Simulation summary

Q: What does r²SCAN ΔSCF on r²SCAN+rVV10 geometries give for a Ti atom (in ClTi; bonded to Cl, and to 3 O of the surface) of the adsorbed product of the step O-H* + (O)2TiCl2* → (O)3TiCl* + HCl (earlier: TiCl4 binds at O-H and loses Cl as HCl, then the grafted group loses Cl as HCl to another O-H) on hydroxylated α-Al2O3(0001) slab carrying 15.3 bridging OH groups per square nanometer of surface (adsorption density 0.73 nm⁻²) (remark: its lab check passed, but had no case like this; its calibration, in a metal, may not carry over; the product may have lower forms; less sure, as electrons probably drifted into a level that the hole pulls down; less sure for a transition metal in a compound)?
A: The Ti 2p3/2 core-level binding energy (CLBE, from the surface's pre-adsorption vacuum level, aligned to one measured peak) is 461.24 eV.

Q: What does PBEsol ΔSCF on r²SCAN+rVV10 geometries give for a Ti atom (bonded to 4 Cl, and to 4 W of the surface) of intact adsorbed TiCl4 on bare W(110) (coverage 0.88 per nm²) (remark: its lab check passed, but had no case like this; its calibration, in a metal, may not carry over; at best metastable, as a reacted form is lower; less sure for a transition metal in a compound)?
A: The Ti 2p3/2 binding energy (referenced to the Fermi level, calibrated to one measured line) is 454.40 eV.

Task: estimate the r²SCAN ΔSCF on r²SCAN+rVV10 geometries result for a surface Ti atom (bonded to 7 Si, and to N of the adsorbate; 0.3 Å above the adsorbate-free surface's top heavy atom) beside intact adsorbed W(NtBu)2(NMe2)2 on clean C54 TiSi2(001) surface (adsorption density 0.64 nm⁻²) (remark: its lab check passed, but had no case like this; the thin slab distorts; the surface is metastable, as it has a lower form; partly dissociated, with a bond stretched by over 18%; its calibration, in a metal, may not carry over; a bond of the surface opens).
Answer: Ti 2p3/2 binding energy (referenced to the Fermi level, calibrated to one measured line) 454.16 eV

Task: estimate the r²SCAN ΔSCF on r²SCAN+rVV10 geometries result for a surface Ti atom (bonded to 5 O, and to N of the adsorbate; 0.7 Å below the adsorbate-free surface's top heavy atom; one of 2 alike) beside intact adsorbed SiH(NMe2)3 on bare anatase TiO2(101) (coverage 0.86 per nm²) (remark: its lab check passed, but had no case like this; its calibration, in a metal, may not carry over; at best metastable, as a reacted form is lower; less sure, as electrons probably drifted into a level that the hole pulls down; less sure for a transition metal in a compound).
Answer: Ti 2p3/2 core-level binding energy (CLBE, from the surface's pre-adsorption vacuum level, aligned to one measured peak) 463.30 eV

Task: estimate the PBEsol ΔSCF on r²SCAN+rVV10 geometries result for a surface Ti atom (bonded to 5 N, and to Cl of the adsorbate; 0.1 Å below the adsorbate-free surface's top heavy atom; one of 5 alike) beside the adsorbed product of the step SiCl3* → SiCl2* + Cl* (earlier: Si2Cl6 dissociates at its bond to SiCl3; SiCl3 = trichlorosilyl) on bare TiN(100) (coverage 0.86 per nm²) (remark: its lab check passed, but had no case like this; the program warned about the relaxation's electronic state; its calibration, in a metal, may not carry over; the product may have lower forms).
Answer: Ti 2p3/2 binding energy (referenced to the Fermi level, calibrated to one measured line) 454.88 eV

Q: What does LAK ΔSCF on r²SCAN geometries give for a Ti atom (bonded to 4 N at 2.02 to 2.10 Å and 1 O at 2.35 Å; 2.2 Å from the defect's centre; in the electrode's outer plane) at an N vacancy (in the electrode's outer plane) in a stack of (010)-oriented monoclinic HfO2 between two (001)-oriented TiN electrodes (remark: atoms' shifts narrowly missed their lab check; one small model of the interface; the stack has a lower, rebuilt form)?
A: The Ti 2p3/2 BE (vs. E_F, calibrated to one measured line) is 454.62 eV and the Ti 2p binding energy shift with respect to the average peak position within the electrode without the defect is -0.34 eV.

Q: What does HSE06 ΔSCF on r²SCAN+rVV10 geometries give for a Ti atom (in Cl3Ti; bonded to 3 Cl, and to S of the surface) of the adsorbed product of the step S-H* + TiCl4 → S-TiCl3* + HCl on (2×1)-reconstructed Ge(100) surface with one Ge–SH and one Ge–H per dimer, all Ge–SH on the same side of the row (adsorption density 0.78 nm⁻²) (remark: its lab check passed, but had no case like this; its calibration, in a metal, may not carry over; the product may have lower forms; less sure, as electrons probably drifted into a level that the hole pulls down; less sure for a transition metal in a compound)?
A: The Ti 2p3/2 core-level binding energy (CLBE, from the surface's pre-adsorption vacuum level, aligned to one measured peak) is 461.84 eV.